DFT results

Task: estimate the r²SCAN result for TaFe4Al (F-43m).
Answer: 5d-projected electron count per Ta site in the occupied bands 4.1, occupied Ta 5d band centre relative to E_F -2.77 eV, 3d-projected electron count per Fe site in the occupied bands 6.8, occupied Fe 3d band centre relative to E_F -2.57 eV, 3p-projected electron count per Al site in the occupied bands 2.6 and occupied Al 3p band centre relative to E_F -3.81 eV

Task: estimate the r²SCAN result for Mg14ZrAl (P-6m2, no. 187).
Answer: average Bader volume of Mg 15.8 Å3, average Bader volume of Zr 77.8 Å3 and average Bader volume of Al 51.1 Å3

Task: estimate the r2SCAN+rVV10 result for Na4BaBi2 (R-3m, no. 166).
Answer: effective mass of holes in the a–b plane 1.2 mₑ and c-axis hole effective mass 0.33 mₑ

Task: estimate the r²SCAN result for Ba3In4Sn4 (Immm, no. 71).
Answer: hyperbolic bandwidth 0.00 eV and mean ε2 over 800–2500 nm (interband only, no Drude term) 34

Task: estimate the r2SCAN+rVV10 result for C16H22F4I2N2 (P-1).
Answer: 5p-projected electron count per I site in the occupied bands 4.8, occupied I 5p band center relative to the valence band maximum -1.59 eV, 2p-projected electron count per F site in the occupied bands 5.2 and occupied F 2p band center relative to the valence band maximum -6.27 eV

Task: estimate the r²SCAN result for Zr4PtAu3 (Cm, no. 8).
Answer: ρλ along the worst axis 25.1 ×10⁻¹⁶ Ω m² and current spin polarization -1 %

Q: What does r²SCAN give for Ta2Fe (I4/mmm, no. 139)?
A: The average Bader charge of Ta is 0.39 e and the average Bader charge of Fe is -0.77 e.

Q: What does r2SCAN+rVV10 give for Cs4AuI2Br (P2/m, no. 10)?
A: The calculated direct gap E_g,dir with spin-orbit coupling included is 3.58 eV.

Q: What does r²SCAN give for Rb2HgF4 (I4/mmm)?
A: The average electron effective mass is 0.64 mₑ.

Q: What does r2SCAN+U give for PbNi(SeO3)2 (Cmc21)?
A: The B/G is 2.46, the longitudinal elastic wave velocity (v_l) is 4.19 km s⁻¹, the transverse sound velocity is 2.15 km s⁻¹, the Debye-averaged speed of sound is 2.41 km s⁻¹, the Debye temperature is 294 K and the minimum phonon thermal conductivity is 0.79 W m-1 K-1.

Q: What does r2SCAN+U give for Li2Mn(HPO4)(PO4) (P21)?
A: The E_hull is 6 meV per atom and the density ρ is 3.04 g/cc.

Task: estimate the r²SCAN result for LiGaTeS (Cc, no. 9).
Answer: electron density-of-states effective mass 0.87 mₑ, effective conduction band density of states (300 K) 2e+19 cm^-3, energy separation between the two lowest conduction bands 0.16 eV, effective mass of a hole (m*_h) 1.0 mₑ, DOS effective mass m*_DOS (holes) 2.4 mₑ and N_V (300 K) 9.1e+19 cm^-3

Q: What does r2SCAN+rVV10 give for C24H38N4NiO4P2S4 (P-1)?
A: The average electron effective mass is 8.50 mₑ.

Task: estimate the r²SCAN result for Gd3BiO4Cl4 (Amm2, no. 38).
Answer: volume per atom 17.9 Å3/atom

Task: estimate the r²SCAN result for BaLa2MnS5 (I4/mcm).
Answer: occupied Mn 3d band center relative to the valence band maximum -2.51 eV, 3p-projected electron count per S site in the occupied bands 4.9 and occupied S 3p band center relative to the valence band maximum -2.35 eV

Q: What does r²SCAN give for CrPt12Ga3 (P4/mmm, no. 123)?
A: The magnetization M is 0.00 μ_B/atom.

Task: estimate the r2SCAN shifted to the HSE06 gap result for Ti2O(PO4)2 (C2/m, no. 12).
Answer: long-wavelength limit of the optical refractive index n_∞ 1.97, high-frequency dielectric constant ε_∞ 3.87, refractive index n (λ = 589 nm) 2.03, birefringence Δn at long wavelengths 0.057, birefringence at a wavelength of 589 nm 0.070 and ν_d 22

Q: What does r²SCAN give for AgInGeS4 (I-4)?
A: The magnitude of e²qQ/h at the S site is 20.4 MHz and the maximum sulfur nuclear quadrupole resonance (NQR) frequency is 11.6 MHz.

Task: estimate the r²SCAN result for KGeNbO5 (C2/c, no. 15).
Answer: electron density-of-states effective mass 1.4 mₑ, effective conduction band density of states (300 K) 4.2e+19 cm^-3, energy separation between the two lowest conduction bands 0.31 eV, effective mass of a hole (m*_h) 4.1 mₑ, DOS effective mass m*_DOS (holes) 6.1 mₑ and N_V (300 K) 3.7e+20 cm^-3

Q: What does r²SCAN give for LaPdPtZn2 (Imm2)?
A: The R at λ = 450 nm is 46 %, the R at λ = 550 nm is 50 %, the R at λ = 633 nm is 55 % and the R at λ = 650 nm is 55 %.

Q: What does r²SCAN give for Pd8Zn2In (C2/m)?
A: The mean ε2 over 800–2500 nm (interband only, no Drude term) is 41.

Q: What does r²SCAN give for Ba2Ni3As4 (Fmmm, no. 69)?
A: The magnitude of e²qQ/h at the As site is 92.3 MHz and the maximum arsenic nuclear quadrupole resonance (NQR) frequency is 46.1 MHz.

Q: What does r²SCAN give for Sr3Cu2In3 (C2/m)?
A: The average Bader charge of Sr is 1.31 e, the average Bader charge of Cu is -0.65 e and the average Bader charge of In is -0.88 e.

Task: estimate the HSE result for IrTeSe2 (P1, no. 1).
Answer: calculated electronic band gap 0.39 eV